Computed values

Task: estimate the TM result for Ti2MoPt (Fm-3m, no. 225).
Answer: formation energy from the elements -0.63 eV atom⁻¹

Task: estimate the DFT-LDA result for ScCu5 (F-43m).
Answer: formation energy from the elements -0.18 eV atom⁻¹

Q: What does PET-OMAD-S (machine-learned potential) give for HfTi2Ru3 (P4/mmm, no. 123)?
A: The formation energy from the elements is -0.73 eV atom⁻¹.

Task: estimate the PET-OMAD-S (machine-learned potential) result for B4AsP3 (Cm, no. 8).
Answer: formation energy from the elements -0.31 eV atom⁻¹

Q: What does DFT (PBEsol) give for dolomite-type BaB2TiO6 (R-3)?
A: The formation energy from the elements is -2.88 eV atom⁻¹.

Q: What does DFT (PBEsol) give for CrPt2Pd (P4/mmm, no. 123)?
A: The formation energy from the elements is -0.18 eV atom⁻¹.

Task: estimate the WC result for CdAl2GeN4 (I-42m) (remark: doubtful: it includes the strain energy of another functional's geometry).
Answer: formation energy from the elements -0.72 eV atom⁻¹

Task: estimate the MS0 result for Rb4K2OTe2 (I4/mmm, no. 139).
Answer: formation energy from the elements -1.10 eV atom⁻¹

Task: estimate the vdW-DF-cx result for SrZnO2 (Pnma) (remark: doubtful: it includes the strain energy of another functional's geometry).
Answer: formation energy from the elements -2.26 eV atom⁻¹

Q: What does SCAN+rVV10 give for Cs2TeO4 (I4/mmm)?
A: The formation energy from the elements is -1.57 eV atom⁻¹.

Task: estimate the DFT-LDA result for ZrCuInAl (Pmmm, no. 47).
Answer: formation energy from the elements -0.35 eV atom⁻¹

Q: What does optB88-vdW give for Lu2ScInO (P4/mmm, no. 123)?
A: The formation energy from the elements is -1.49 eV atom⁻¹.

Task: estimate the DFT (PBEsol) result for Y2CuO2 (I4/mmm, no. 139).
Answer: formation energy from the elements -2.35 eV atom⁻¹

Q: What does r2SCAN+SOC give for TiTa2Mo5 (I4/mmm, no. 139)?
A: The formation energy from the elements is -0.14 eV atom⁻¹.

Q: What does DFT (PBEsol) give for CsAu3Se2 (P-3m1, no. 164)?
A: The formation energy from the elements is -0.40 eV atom⁻¹.

Task: estimate the r2SCAN-L result for CaPb4Se3S2 (Cm, no. 8) (remark: doubtful: it includes the strain energy of another functional's geometry).
Answer: formation energy from the elements -0.99 eV atom⁻¹